| crystal | symmetry | case | theory | result |
|---|---|---|---|---|
| TaPd3 | P63/mmc | (20-21) surface | r²SCAN | workfunction 4.88 eV |
| (As4SeS2)(As4S3) | P1 | - | r²SCAN+rVV10 | theoretical density 3.69 g cm⁻³; energy above the lowest-energy combination of other phases 23 meV atom⁻¹; crystal binding energy relative to isolated atoms 3.15 eV/atom |
| Zn2P | P-3m1 | - | r²SCAN | shear modulus 29 GPa; elastic modulus 76 GPa |
| FeCo5Al4(110) slab | P4/mmm | - | r²SCAN | E_surf 2.33 J/m² |
| K2PdTe2 | Immm | - | HSE | calculated smallest direct band-gap energy E_g,dir 1.93 eV; calculated SOC-corrected band gap 0.78 eV |
| Nd4TeSe5 | P21/m | - | r²SCAN+rVV10 | theoretical density 6.66 g cm⁻³; energy above the lowest-energy combination of other phases 0 meV atom⁻¹ |
| Au7Cd | I4/mmm | - | r²SCAN | theoretical density 17.43 g cm⁻³; energy above the lowest-energy combination of other phases -2 meV atom⁻¹; crystal binding energy relative to isolated atoms 3.21 eV/atom; density of states at the Fermi level 0.28 per eV per atom |
| Sc5Pt3 | P6_3/mcm | - | r²SCAN | net magnetization 0.00 Bohr magnetons per atom |
| NbV4O4 | C2/m | - | r²SCAN | average volume per atom 10.3 Å^3/atom |
| Mg7Zn3Ni5O15 | Imm2 | - | HSE | formation energy -2.10 eV/atom |
| SrBe2P2 | I4/mmm | - | r²SCAN+rVV10 | shear modulus 44 GPa; elastic modulus 111 GPa |
| La5Cu3Ga2Si3BrF | R3m | - | r²SCAN+rVV10 | net magnetization 0.00 Bohr magnetons per atom |